First-principles data

Measurements on Ni on Al2O3 find a Schottky barrier for electrons of 3.5 eV (approximate, MOCVD film on GaN, reverse bias -1 V, thermal I-V activation energy). Calculations on Ni (111) in contact with corundum-structured Al2O3 (01−12) with r²SCAN+rVV10 with HSE06 band edges yield an electron barrier of 4.29 eV. With r²SCAN+rVV10, we obtain for P42/mnm MoO2(100) on P21/c TaON(100) (remark: this method failed a lab check: work of separation) a work of separation of 3.07 J/m². Calculations on R-3m SrCN2 (01-12) on top of P4_32_12 Cu2S (100) with r²SCAN+rVV10 with HSE06 band edges yield a valence offset (film less substrate) of -0.42 eV and a conduction offset (film less substrate) of 2.67 eV. With r²SCAN+rVV10, we obtain for C2/m Al2O3 (100) covered by Fm-3m ScS (100) (remark: this method failed a lab check: work of separation) a work of separation of 0.38 J/m². With r²SCAN with HSE06 band edges, we obtain for TiGe2 on N-terminated diamond(001) (remark: this method failed its lab check) an electron barrier of 3.21 eV and a hole barrier of 2.09 eV. With r²SCAN+rVV10 with dielectric-dependent hybrid r²SCAN band edges, we obtain for I-42d CuAlTe2 (001) on top of I-42d ZnSnSb2 (100) (remark: not checked against measurements) a valence offset (film less substrate) of -0.40 eV and a conduction offset (film less substrate) of 1.52 eV. Calculations on the interface of Ge with In0.3125Al0.6875As0.5625P0.4375, pseudomorphic on Ge(110) with HSE06+SOC yield a hole barrier from the first layer into the second of 1.076 eV, a calculated first layer's gap of 0.716 eV and a calculated second layer's gap of 1.864 eV. Calculations on Pnma LaYO3 (001) on top of R-3m B6As (10-11) with r²SCAN+rVV10 with HSE06 band edges yield a valence offset (film less substrate) of -1.37 eV and a conduction offset (film less substrate) of 1.59 eV. With r2SCAN meta-GGA, we obtain for Ni3Al on amorphous SiO2 (remark: a learned potential made the glass) an effective work function of 4.375 eV, a work function of the parted electrode of 4.466 eV and a unrelaxed work of separation of 0.751 J/m². With r²SCAN+rVV10 with HSE06 band edges, we obtain for I-42d AgAlSe2 (110) on top of I-42d MgGeAs2 (110) (remark: not checked against measurements) a valence offset (film less substrate) of -0.80 eV and a conduction offset (film less substrate) of -0.01 eV. Calculations on Pt (111) in contact with CaF2 (111) with r²SCAN+rVV10 yield a spacing of 2.54 Å. Calculations on Fm-3m PbSe (110) on top of Pnma YScO3 (100) with r²SCAN+rVV10 with HSE06 band edges yield a valence offset (film less substrate) of 2.68 eV. Calculations on F-43m AlP (110) on top of F-43m GaAs (110) with r²SCAN+rVV10 yield a valence offset (film less substrate) of -1.15 eV. With r²SCAN+rVV10 with HSE06 band edges, we obtain for P42/mnm MgH2(100) on Cm B4C(010) a valence offset (film less substrate) of -0.93 eV and a conduction offset (film less substrate) of 0.16 eV. With r²SCAN+rVV10, we obtain for F-43m BP (110) covered by I-42m Ag2ZnSnS4 (001) a work of separation of 0.57 J/m², a shortest distance across of 2.34 Å and an interface dipole of 0.01 eV. With a dielectric-dependent hybrid+SOC, we obtain for the interface of CaZrO3 with BaTiO3, pseudomorphic on SrTiO3(001) a hole barrier from the first layer into the second of -0.828 eV, a calculated first layer's gap of 6.229 eV and a calculated second layer's gap of 3.203 eV. With r²SCAN+rVV10, we obtain for F-43m CdS (110) on top of I-42d CuAlTe2 (110), fit 4 (remark: this method missed its lab check) a valence offset (film less substrate) of -1.42 eV and a conduction offset (film less substrate) of -1.47 eV. With r²SCAN+rVV10, we obtain for Pbcn CaNb2O6 (010) covered by Ima2 Ca2Ga2O5 (010) a work of separation of 1.86 J/m², a shortest distance across of 1.91 Å and an interface dipole of -0.26 eV. With r2SCAN meta-GGA, we obtain for a crystalline Hf3TiN4 gate electrode on a-Al2O3, with 7 O/nm² at the interface (remark: a learned potential made the glass; this method failed its lab check) an effective work function of 4.628 eV. Calculations on HfN on ZnSe(001) with r²SCAN with HSE06 band edges (remark: this method failed a lab check: a barrier's change between two contacts on one III–V crystal; this method failed a lab check: a barrier's change between two nitrides or other such compounds on Si or Ge) yield an electron barrier of 1.21 eV and a hole barrier of 1.08 eV. Calculations on P-3m1 MgO2H2 (0001) on top of Fm-3m MnSe (100) with r²SCAN+rVV10 with HSE06 band edges yield a valence offset (film less substrate) of -0.97 eV and a conduction offset (film less substrate) of 3.37 eV. With r²SCAN+rVV10, we obtain for Fddd TiGe2 (010) covered by P6/mmm NbB2 (10-11) a work of separation of 2.25 J/m², a shortest distance across of 2.17 Å and a contact potential of -0.24 eV. Calculations on a PtZn/c-BN (001) stack with r2SCAN meta-GGA yield an interface energy of 4.86 J/m². With r2SCAN meta-GGA, we obtain for a Nb3Au2/AlGaN2 (10-10) stack an interface energy of 1.15 J/m². Calculations on Cmce LaOS (201) on top of R-3m AgScO2 (0001) with r²SCAN+rVV10 with HSE06 band edges yield a valence offset (film less substrate) of 0.61 eV and a conduction offset (film less substrate) of -0.40 eV. With HSE06+SOC, we obtain for In0.3125Al0.6875N/Al0.8125Ga0.1875N on GaN(0001) an electron barrier from the first layer into the second of 1.266 eV, a calculated first layer's gap of 2.908 eV and a calculated second layer's gap of 4.669 eV. With r²SCAN+rVV10, we obtain for P-42_1m BaTe3 (100) covered by R3m InGaZnO4 (11-20) a work of separation of 0.66 J/m², a shortest distance across of 2.46 Å and an interface dipole of -0.57 eV. With r²SCAN+rVV10, we obtain for Pm-3m Ca3BiN (110) covered by Fd-3m Si (110) a work of separation of 1.17 J/m², a shortest distance across of 2.79 Å and an interface dipole of 2.96 eV. With r²SCAN+rVV10 with HSE06 band edges, we obtain for a Fm-3m Au (100) contact to I4/m Ba2CaWO6 (001) (remark: this method failed a lab check: a barrier's change between two metals on one substrate) an electron barrier of 1.52 eV and a hole barrier of 2.73 eV. With r²SCAN+rVV10 with HSE06 band edges, we obtain for Mo0.75W0.25Se2 on MoSeTe (remark: this method failed a lab check: barrier for holes) a hole barrier from the lower sheet into the upper of 0.476 eV. Calculations on a MgW gate electrode on a-SiO2 with r²SCAN with HSE06 band edges (remark: a learned potential made the glass; doubtful) yield a hole barrier of 5.904 eV. Calculations on P6_3/mmc MoTe2 (0001) covered by Im-3m Fe (111) with r²SCAN+rVV10 (remark: this method failed a lab check: work of separation) yield a work of separation of 1.21 J/m².